First-principles data

- Bi2Pd3S2 (R-3m): DFT-PBEsol lattice constant a 6.051 Å, length of lattice vector c 13.39 Å